Calculated properties

Crystal  Symmetry  System  Method  Density of states within about 0.4 eV of the Fermi energy [states/eV per atom]
monoclinic molybdenum ditelluride  -  -  DFT (PBE)  0.369
Bi1 Nb1 Te4  No. 31  -  DFT-LDA  0.488
ordered Hf$_{0.25}$Zr$_{0.25}$Ti$_{0.5}$Si$_2$  Amm2, no. 38  neutral Vac$_{Si}$ (site 6 of 6), 36-atom cell  DFT (PBEsol)  0.286
TaPtS3Se  -  sheet  r2SCAN meta-GGA  0.458
Ti$_5$NiBPbSi  Pm, no. 6  -  MS2  0.915
ZnGeAs$_2$ (zinc germanium arsenide)  R3m, no. 160  neutral Li$_{i}$, 28-atom cell  r2SCAN meta-GGA  0.142
hcp Ru  P63/mmc  neutral C interstitial, 36-atom cell  rev-vdW-DF2  0.760
rock salt zirconium nitride  Fm$\bar{3}$m, no. 225  -  vdW-DF-cx  0.308